DFT results

Within BLYP, BiAg₃ (Pm3̄m) is found to have an electronic DOS in a window of about ±0.2 eV centered on the Fermi energy of 0.332 states/eV per atom and a ⟨vF⟩ of 10.12 10⁵ m/s.
Within r²SCAN, Bi₄MnRuBa₂ (I4̄m2) (remark: doubtful) is found to have an electronic DOS in a window of about ±0.2 eV centered on the Fermi energy of 1.077 states/eV per atom.
Within GGA-PBEsol, Nb2V2CN3 (Imm2) (+1.5% uniaxial strain along [001]) is found to have an electronic DOS in a window of about ±0.2 eV centered on the Fermi energy of 0.499 states/eV per atom, a strain energy of 2.969 meV atom⁻¹ and a uniaxial normal stress (compression negative) of 6.770 GPa.
Within r²SCAN, Ni₇Pd (C2/m) is found to have an electronic DOS in a window of about ±0.2 eV centered on the Fermi energy of 1.208 states/eV per atom, a spin polarization near EF of -77.38 % and a maximum local spin moment of 0.841 μB.
Hg₂AsF (R3m) was studied in GGA-PBEsol, where its electronic DOS in a window of about ±0.2 eV centered on the Fermi energy equals 0.228 states/eV per atom.
La2CoTiS6 (P4/mmm) was studied in GGA-PBEsol (remark: doubtful), where its electronic DOS in a window of about ±0.2 eV centered on the Fermi energy equals 0.243 states/eV per atom.
Ga₂AuLi (Fm3̄m) was studied in LDA, where its electronic DOS in a window of about ±0.2 eV centered on the Fermi energy equals 0.256 states/eV per atom, its ⟨vF⟩ equals 10.56 10⁵ m/s, its VRH shear modulus G equals 14.30 GPa, its Hill-averaged Young's modulus equals 40.65 GPa, its elastic tensor component C11 equals 87.83 GPa and its elastic tensor component C12 equals 85.33 GPa.
RhTbSi₃ (I4mm) ((001) in-plane biaxial strain of -0.75%) was studied in GGA-PBE, where its electronic DOS in a window of about ±0.2 eV centered on the Fermi energy equals 1.051 states/eV per atom, its spin polarization near EF equals -73.29 %, its maximum local spin moment equals 5.680 μB, its strain energy equals 1.231 meV atom⁻¹ and its mean in-plane normal stress in the tension-positive convention equals -1.438 GPa.
Co₂RhRu (Cm) ((010) in-plane biaxial strain of -2%) was studied in GGA-PBEsol, where its electronic DOS in a window of about ±0.2 eV centered on the Fermi energy equals 1.271 states/eV per atom, its ⟨vF⟩ equals 2.741 10⁵ m/s, its spin polarization near EF equals 2.39 % and its maximum local spin moment equals 1.342 μB.
PbCr (P6₃/mmc) (constrained to the CrSb lattice) was studied in WC, where its electronic DOS in a window of about ±0.2 eV centered on the Fermi energy equals 1.175 states/eV per atom, its ⟨vF⟩ equals 2.562 10⁵ m/s, its spin polarization near EF equals -31.33 % and its maximum local spin moment equals 2.784 μB.
Within r²SCAN, Hf₂GeSiTe₂ (P4̄m2) (remark: doubtful: it relaxed to a cell whose proportions differ from the given one's by over 8%) is found to have an electronic DOS in a window of about ±0.2 eV centered on the Fermi energy of 0.220 states/eV per atom.
Al₃Mg (Cmmm) (+3% biaxial strain in (001), no Poisson relaxation) was studied in GGA-PBEsol, where its electronic DOS in a window of about ±0.2 eV centered on the Fermi energy equals 0.421 states/eV per atom and its mean in-plane normal stress in the tension-positive convention equals 4.009 GPa.
NbTaSe₃ (P2₁/m) was studied in WC, where its electronic DOS in a window of about ±0.2 eV centered on the Fermi energy equals 0.446 states/eV per atom.
Within WC, InNdSr₂ (Fm3̄m) is found to have an electronic DOS in a window of about ±0.2 eV centered on the Fermi energy of 5.036 states/eV per atom, a ⟨vF⟩ of 0.531 10⁵ m/s, a spin polarization near EF of 87.87 % and a maximum local spin moment of 3.750 μB.
PtCu2Al (Cmmm) (on the lattice of NiCu2Al) was studied in LDA, where its electronic DOS in a window of about ±0.2 eV centered on the Fermi energy equals 0.354 states/eV per atom and its ⟨vF⟩ equals 7.030 10⁵ m/s.
AlB2-type NbB2 (P6/mmm) (+1.5% uniaxial strain along [1-100]) was studied in GGA-PBEsol, where its electronic DOS in a window of about ±0.2 eV centered on the Fermi energy equals 0.326 states/eV per atom, its ⟨vF⟩ equals 8.262 10⁵ m/s, its strain energy equals 3.433 meV atom⁻¹ and its uniaxial normal stress (compression negative) equals 7.661 GPa.